According to HSEsol, a substitutional Sn impurity at the Ge site (Sn_Ge) (site 6 of 7) in Ge7S2Se2Te3 in Cm, #8 (substitution level 1/28) has a theoretical width of the largest electronic gap close to E_F of 0.563 eV and a theoretical electronic gap between occupied and empty levels of 0.563 eV.